Calculated properties

Crystal; Case; Functional; Remark; Result
Cp2Mg on the clean Ta(110) surface; molecularly adsorbed at 0.81 per nm²; rev-vdW-DF2; "partly dissociated, with a bond stretched by over 18%; at best metastable, as a reacted form is lower in r2SCAN+rVV10"; shortest adsorbate–surface C–Ta distance 2.12 Å
CF adsorbed on bare cubic TaN(100), distorted; coverage 0.65 per nm², intact; r²SCAN+rVV10; "distant slab atoms move, so it may depend on the cell's size; the thin slab distorts; the surface is metastable, as it has a lower form; at best metastable, as a reacted form is lower in r2SCAN+rVV10"; "shortest adsorbate–surface C–Ta distance 2.17 Å; shortest adsorbate–surface C–N distance 1.44 Å; largest C-F bond length change upon adsorption 0.127 Å"